With r2SCAN, we obtain for Ge1 Ti3 in Cmcm a density of states at the Fermi level of 0.48 per eV per atom.
With r2SCAN, we obtain for C3 Nb4 Si3 Ta2 in C2/c a density of states at the Fermi level of 0.29 per eV per atom.
With r2SCAN, we obtain for Ca2 Ge4 Mn1 Pd3 in P-4m2 a density of states at the Fermi level of 0.43 per eV per atom.
With r2SCAN, we obtain for Cu4 Ge3 La2 Sn1 in P-4m2 a density of states at the Fermi level of 0.36 per eV per atom.
With r2SCAN, we obtain for Al1 Co1 Mn1 Pd1 in F-43m a density of states at the Fermi level of 0.23 per eV per atom.
Calculations on Ti2Co12P7 in P-6 with r2SCAN yield a density of states at the Fermi level of 0.40 per eV per atom.
Calculations on Sc5Co2Cu in I4/mcm with r2SCAN yield a density of states at the Fermi level of 0.83 per eV per atom.
With r²SCAN+rVV10, we obtain for Ag1 Ba2 Sb1 in Amm2 a density of states at the Fermi level of 0.073 per eV per atom.